iron-copper-boron glass (61 at.% Fe, 7 at.% Cu and 32 at.% B) by r2SCAN (remark: a learned potential made the glass) -> Young's modulus 184.779 GPa
Sr4Cu2O7 in P21/c by r²SCAN + SOC (remark: The undoped crystal's own electrons and holes change the coefficient by 10 μV/K or more up to 10¹⁹ per cm³ at 900 K, and the second set's often at heavier doping and lower temperature too. Those values hang on the gap, and on giving electrons and holes the same relaxation time. r2SCAN usually makes a gap too narrow) -> S (undoped, highest-σ direction, 900 K) -1 μV/K, 900 K undoped thermopower along the axis of third-highest σ -270 μV/K
CuZnIrO4 in Imma by r²SCAN+U -> EFG tensor eigenvalue V<sub>zz</sub> for Ir -18.0 ×10²¹ V/m², Ir quadrupolar asymmetry parameter η<sub>Q</sub> 0.67, magnitude of C<sub>Q</sub>(Ir) 355 MHz, highest NQR transition frequency for Ir 190 MHz
P4/nmm BiOF(001) on F-43m TiNiSn(100) by r²SCAN+rVV10 with HSE06 band edges (remark: this method missed its lab check) -> barrier height for electrons going from TiNiSn to BiOF 0.63 eV
B2 TmTl(100)/monoclinic Ga<sub>2</sub>O<sub>3</sub>(100) Schottky contact by r²SCAN+rVV10 with HSE06 band edges (remark: this method failed a lab check: a barrier's change between two metals on one substrate; 4f levels left out) -> n-type Schottky barrier 0.02 eV
La<sub>2</sub>Au<sub>3</sub>Zn<sub>5</sub> in Ibam by r2SCAN -> La quadrupolar asymmetry parameter η<sub>Q</sub> 0.06
RhIr<sub>2</sub>Zn<sub>5</sub> in I4/mmm, 193Ir Mössbauer parameters by r2SCAN -> Ir quadrupole splitting 2.71 mm/s, EFG tensor eigenvalue V<sub>zz</sub> for Ir 17.5 ×10²¹ V/m², Ir quadrupolar asymmetry parameter η<sub>Q</sub> 0.18
SrLa2Pt in R-3m by r2SCAN -> EFG tensor eigenvalue V<sub>zz</sub> for Sr -1.56 ×10²¹ V/m², magnitude of C<sub>Q</sub>(Sr) 11.5 MHz, highest NQR transition frequency for Sr 1.92 MHz, EFG tensor eigenvalue V<sub>zz</sub> for La 0.80 ×10²¹ V/m²
HfSiSe in P4/nmm by HSE06 + SOC -> S<sub>a</sub> (undoped, 900 K) 0 μV/K, c-axis Seebeck coefficient α<sub>c</sub> (undoped, T = 600 K) -42 μV/K, c-axis Seebeck coefficient α<sub>c</sub> (undoped, T = 900 K) -44 μV/K
ZrRhIr<sub>2</sub> in P4/mmm, 193Ir Mössbauer parameters by r2SCAN -> Ir quadrupole splitting -1.08 mm/s, EFG tensor eigenvalue V<sub>zz</sub> for Ir -6.77 ×10²¹ V/m², Ir quadrupolar asymmetry parameter η<sub>Q</sub> 0.47
SrY<sub>6</sub>OsBr<sub>12</sub> in R-3, 189Os Mössbauer parameters by r²SCAN+rVV10 -> quadrupole coupling eQV_zz at the Os site 16.47 mm/s, EFG tensor eigenvalue V<sub>zz</sub> for Os 23.1 ×10²¹ V/m², Os quadrupolar asymmetry parameter η<sub>Q</sub> 0.00
YFeCoSi<sub>2</sub> in I-4m2 by r²SCAN + SOC -> magnetocrystalline anisotropy constant 0.052 MJ/m³, MCA energy 0.012 meV per magnetic atom
La<sub>6</sub>CP<sub>2</sub> in P2<sub>1</sub>/c by r²SCAN+rVV10 -> magnetization M 0.0 μ_B/atom
Hg<sub>2</sub>GeO<sub>4</sub> in Fddd, Hg interstitial (Hg<sub>i</sub>), at the chemical potentials of the host's decomposition phases by r²SCAN+rVV10 with HSE06 band edges (remark: further charges may be stable) -> formation energy with the Fermi level at midgap 1.46 eV
Zr<sub>4</sub>AuC<sub>2</sub>S in P-6m2 by r2SCAN -> EFG tensor eigenvalue V<sub>zz</sub> for Au -28.9 ×10²¹ V/m², Au quadrupolar asymmetry parameter η<sub>Q</sub> 0.00, magnitude of C<sub>Q</sub>(Au) 382 MHz, highest NQR transition frequency for Au 191 MHz
Li<sub>3</sub>Mg<sub>2</sub>ReO<sub>6</sub> in C2/m by r²SCAN shifted to the HSE06 gap -> α<sub>direct</sub> at λ = 589 nm 15 per μm
Cu<sub>2</sub>ZnSiTeS<sub>3</sub> in Cm by r2SCAN -> rms atomic displacement of copper per Cartesian direction at 0 K 0.053 Å, rms atomic displacement of zinc per Cartesian direction at 0 K 0.049 Å, rms atomic displacement of silicon per Cartesian direction at 0 K 0.048 Å, rms atomic displacement of tellurium per Cartesian direction at 0 K 0.037 Å, rms atomic displacement of sulfur per Cartesian direction at 0 K 0.050 Å
Ag<sub>2</sub>Au<sub>2</sub>Zn<sub>3</sub> in C2/m by r2SCAN -> EFG tensor eigenvalue V<sub>zz</sub> for Au 4.09 ×10²¹ V/m², Au quadrupolar asymmetry parameter η<sub>Q</sub> 0.84, magnitude of C<sub>Q</sub>(Au) 54.1 MHz, highest NQR transition frequency for Au 30.1 MHz
Y<sub>2</sub>Mn<sub>2</sub>C<sub>3</sub> in C2/m by r2SCAN -> Weiss constant θ -160 K, slowest spin-wave velocity v<sub>sw</sub> 43 km/s
La<sub>2</sub>Pt<sub>3</sub>AuSb<sub>4</sub> in P-4m2 by r2SCAN -> magnitude of C<sub>Q</sub>(Au) 166 MHz, highest NQR transition frequency for Au 83.1 MHz
Fr3AuPo in P63/m, 197Au Mössbauer spectrum by r²SCAN+rVV10 -> Au quadrupole splitting -5.20 mm/s, EFG tensor eigenvalue V<sub>zz</sub> for Au -49.1 ×10²¹ V/m², Au quadrupolar asymmetry parameter η<sub>Q</sub> 0.00
ZrV<sub>2</sub> in P6<sub>3</sub>/mmc by r2SCAN -> Curie point 220 K, spin stiffness D 577 meV Å², exchange stiffness coefficient 4.6 pJ/m
GdIr<sub>2</sub>B<sub>2</sub> in Fddd by r2SCAN -> EFG tensor eigenvalue V<sub>zz</sub> for Ir 23.4 ×10²¹ V/m², Ir quadrupolar asymmetry parameter η<sub>Q</sub> 0.15
SrZn<sub>2</sub>As<sub>2</sub> in P-3m1, interstitial H (H<sub>i</sub>) by HSE06 -> trap level E<sub>t</sub> − E<sub>v</sub> (+/-) 0.45 eV, trap depth E<sub>c</sub> − E<sub>t</sub> (+/-) 0.70 eV